{"formula": "CsAgTe", "sg": "P-6m2", "xc": "r²SCAN+rVV10 shifted to the HSE06 gap", "ordinary refractive index at 589 nm": 2.95, "real part of the refractive index for E ∥ c at 589 nm": 2.23}
{"formula": "Pb5MnS6", "sg": "C2/m", "xc": "r²SCAN+rVV10 shifted to the HSE06 gap", "index of refraction at 589 nm for light polarized 13° from the c-axis": 4.24, "refractive index along the b axis at 589 nm": 4.29, "refractive index n at 32° from [100] (λ = 589 nm)": 4.38}
{"formula": "RbTl2LaCl6", "sg": "R3", "xc": "r²SCAN shifted to the HSE06 gap+SOC", "ordinary refractive index at 589 nm": 1.82, "real part of the refractive index for E ∥ c at 589 nm": 1.79}
{"formula": "Ba2CuIrO6", "sg": "I4/m", "xc": "r²SCAN shifted to the HSE06 gap", "ordinary refractive index at 589 nm": 4.23, "real part of the refractive index for E ∥ c at 589 nm": 2.88}